Calculated properties

## Fe₃Pd₂Pt₂Ni intermetallic (I4mm), 1/1 superlattice
DFT-PBEsol results
average volume per atom: 13 Å³/atom

## Sc4Zn2SeS (Amm2), 1 + 1 superlattice
DFT (r2SCAN) results
mean bond length at the Se site for 6-fold coordination: 2.701 Å

## MoPdPt intermetallic (Cmmm), 1/1 superlattice
DFT-PBEsol results
average volume per atom: 15 Å³/atom

## RuBC (Pmm2), 1/1 superlattice
AM05 results
remark: doubtful: it includes the strain energy of another functional's geometry
ΔE_f: 0.4 eV per atom

## reidite (ZrSiO4) (I41/a)
MACE-MPA-0+D3(BJ) (machine-learned potential) results
ΔE_f: -3.3 eV per atom
experimental value: ZrSiO4 (zircon, I41/amd): formation enthalpy = -2023.8 kJ/mol (298 K)

## platinum germanide (PtGe₂) (Pnnm)
SG4 results
electronic density of states near the Fermi level (within about 0.4 eV): 0.360 states/eV per atom

## BaSr₂Mg intermetallic (P4mm)
hybrid DFT (HSE06) results
average volume per atom: 50 Å³/atom

## full-Heusler Fe₂TiGe
hybrid DFT (HSE06) results
unit-cell parameter a: 5.714 Å
density ρ: 8.266 g/cm^3
⟨d_NN⟩: 2.474 Å
mean bond length at the Ge site for 8-fold coordination: 2.474 Å

## MgGeSbAs (I212121), 3 + 3 superlattice
SG4 results
ΔE_f: -0.1 eV per atom

## FePtNi2 (I-4m2)
SevenNet-0 (machine-learned potential) results
ΔE_f: -0.1 eV per atom

## MnCoFe₆Pd₂Ni₂ (Pm), 1/1 superlattice
DFT (r2SCAN) results
remark: doubtful: it includes the strain energy of another functional's geometry
ΔE_f: 0.0 eV per atom

## C15 HfCr₂
r2SCAN+rVV10 results
electronic density of states near the Fermi level (within about 0.4 eV): 0.628 states/eV per atom

## ScNbCN (P-6m2), 2/2 superlattice
PET-OMat-S (machine-learned potential) results
bulk modulus K: 228 GPa

## CrSCl, sheet, 180°-twisted bilayer, Cl-on-Cr stacking
HISS results
remark: doubtful
ionization potential: 8.5 eV

## YErPd₂As₂P₂ (P4mm), 1/1 superlattice
PBEsol+DMFT results
largest local d moment surviving at long times in the paramagnet: 0.041 μ_B
max. d-shell μ_inst: 0.783 μ_B
effective mass enhancement: 1.024

## Ag4SbBi (F-43m)
PET-OMAD-S (machine-learned potential) results
average volume per atom: 20 Å³/atom